Calculations on a surface S atom (bonded to Ge, and to Hf of the adsorbate; accepting an H bond from S; 0.1 Å below the adsorbate-free surface's top heavy atom) beside the adsorbed product of the step S-H* + HfCl4 → S-HfCl3* + HCl on Ge(100)-(2×1) slab with one SH at the same end of every dimer in a row and one H at the opposite end (adsorbed at an areal density of 0.78/nm²) with r²SCAN ΔSCF on r²SCAN+rVV10 geometries (remark: its lab check passed, but had no case like this; the product may have lower forms) yield a S 2p3/2 BE (vs. E$_{vac}$ of the adsorbate-free surface, one-point calibration to experiment) of 166.25 eV.
With r²SCAN ΔSCF on r²SCAN+rVV10 geometries, we obtain for an S atom (bonded to 4 Mo of the surface) of reacted SO2 (split into 2 × O (on Mo) and S (on Mo)) on bare Mo(110) (coverage 0.89 per nm²) (remark: other products may be lower) a S 2p3/2 BE (vs. E$_F$, one-point calibration to experiment) of 161.51 eV.
With r²SCAN ΔSCF on r²SCAN+rVV10 geometries, we obtain for an S atom (bonded to 4 F, and to Cu of the surface) of intact adsorbed SF4 on bare Cu(111) surface (adsorbed at an areal density of 1.14/nm²) (remark: its lab check passed, but had no case like this) a S 2p3/2 BE (vs. E$_F$, one-point calibration to experiment) of 167.87 eV.
Calculations on an S atom (in SH; bonded to H, and to 3 La of the surface) of reacted H2S (split into SH (on La) and H (on O)) on bare hexagonal La$_2$O$_3$(0001) surface (adsorbed at an areal density of 0.83/nm²) with HSE06 ΔSCF on r²SCAN+rVV10 geometries (remark: its lab check passed, but had no case like this; other products may be lower; a little less sure, as it converged slowly) yield a S 2p3/2 BE (vs. E$_{vac}$ of the adsorbate-free surface, one-point calibration to experiment) of 166.11 eV.
Calculations on an S atom (bonded to H and C, and to Zn of the surface; donating an H bond to O) of intact adsorbed EtSH on hydroxylated wurtzite ZnO(0001) with a bridging OH density of 5.6 × 10¹⁴ cm⁻² (adsorbed at an areal density of 0.92/nm²) with r²SCAN ΔSCF on r²SCAN+rVV10 geometries (remark: its lab check passed, but had no case like this; the slab has an unscreened polarization field; the slab's own field lowers the top's lines by roughly 0.2 eV against the substrate's; at best metastable, as a reacted form is lower; a bond of the surface opens) yield a S 2p3/2 BE (vs. E$_{vac}$ of the adsorbate-free surface, one-point calibration to experiment) of 167.32 eV.